Computed values

## amorphous InGaZnO4, H atom (neighbours Ga at 1.66 Å (which has 3 O), Zn at 1.96 Å (2 O), Zn at 2.04 Å (4 O); nearest O at 2.66 and 2.67 Å) at an O vacancy holding one H (charge 0; as H on metal; the missing O was bonded to 1 Ga and 2 Zn; nearest metals Zn at 1.9 Å, Ga at 1.9 Å, Zn at 2.2 Å, Ga at 2.8 Å and Zn at 2.9 Å)
LAK on r²SCAN geometries results
remark: a learned potential made the glass; the structure isn't a minimum in HSE06; this form is never the stable one in HSE06
net s spin on the atom (in its PAW sphere): 0.012 electrons